DFT results

PBEsol on r2SCAN geometries gives dissolved Ga in RuAl [Pm-3m] (rich limits set by the pure elements or spontaneous vacancies, ignoring other compounds) (remark: the same calculation in r2SCAN missed its lab check; this route is in doubt) a Ru-rich equilibrium activation enthalpy of diffusion via V_Ru, with its most stable site as the zero of energy of 5.08 eV, an equilibrium activation energy for diffusion by the Al vacancy mechanism, relative to its most stable site (Ru-rich limit) of 5.65 eV, an equilibrium activation energy for diffusion by the Ru vacancy mechanism, relative to its most stable site (Al-rich limit) of 2.77 eV and an Al-rich equilibrium activation enthalpy of diffusion via V_Al, with its most stable site as the zero of energy of 8.35 eV.